DFT results

At the r2SCAN level, Hf₃AlO [Cmcm, #63] shows a 44 component of the elastic stiffness tensor in Voigt notation of 81.8 GPa, a 55 component of the elastic stiffness tensor in Voigt notation of 115 GPa and a 66 component of the elastic stiffness tensor in Voigt notation of 143 GPa.
According to r2SCAN, Hf6RuAl2 [P-62m] has a bare plasma frequency ωpl of 3.49 eV, an RMS Fermi velocity of 3.15 ×10⁵ m/s, a ρλ of 14.6 ×10⁻¹⁶ Ω m², a smallest intraband plasma frequency of 2.19 eV, a highest plasma frequency ωp in any direction of 5.19 eV and a product of bulk resistivity and mean free path (ρ0λ) along the optimal axis of 7.83 ×10⁻¹⁶ Ω m².
At the r2SCAN+U level, CuNi2TeO6 [P1] shows a Pugh's ratio B/G of 2.55, a vl of 6.37 km/s, a transverse elastic wave velocity vt of 3.23 km/s, a mean sound speed of 3.63 km/s, a θ_Debye of 492 K and a minimum lattice contribution to the thermal conductivity of 1.5 W/mK.
At the r2SCAN level, Ag₅ScSe₄ [C2/m, #12] shows an incompressibility of 64 GPa.
According to r2SCAN, TiRhIrIn [F-43m] has an average partial charge on titanium by Bader partitioning of 1.56 e, an average partial charge on rhodium by Bader partitioning of -0.79 e, an average partial charge on iridium by Bader partitioning of -1.41 e and an average partial charge on indium by Bader partitioning of 0.64 e.
According to r2SCAN, RhAuZn [P6₃/mmc, #194] has a shortest Rh–Zn bond length of 2.53 Å and an Au–Au nearest-neighbor distance of 2.68 Å.
According to r2SCAN+rVV10, C₁₆H₁₆Cl₂N₄O₆ [P-1, #2] has a ⟨V_Bader⟩(C) of 9.1 Å3, a ⟨V_Bader⟩(H) of 3.9 Å3, a ⟨V_Bader⟩(O) of 17.9 Å3, a ⟨V_Bader⟩(N) of 14.3 Å3 and a ⟨V_Bader⟩(Cl) of 34.4 Å3.
At the r2SCAN+U level, NiGa₂O₄ [Imma, #74] shows a Néel transition temperature of 19 K, a MFA critical temperature Tc of 33 K and a Curie-Weiss temperature θCW of -16 K.